* beta-Si3N4, Os-for-Si substitution, q = +1, S = 1/2, approximate Cs symmetry: DD-PBE0 on HSE06 geometries net spin magnetization summed over all N sites 0.39 electrons, net spin magnetization summed over all Os sites 0.57 electrons, net spin magnetization summed over all Si sites 0.04 electrons
* baddeleyite (ZrO2), N-for-O substitution neighboring a N-for-O substitution, charge +2, spin 1, on the O site with 3 Zr at a mean 2.09 Å and the O site with 3 Zr at a mean 2.09 Å, about C1 symmetry: PBEsol on HSE06 geometries (remark: the ground state is unsure) net spin magnetization summed over all N sites 1.46 electrons, net spin magnetization summed over all O sites 0.26 electrons, net spin magnetization summed over all Zr sites 0.28 electrons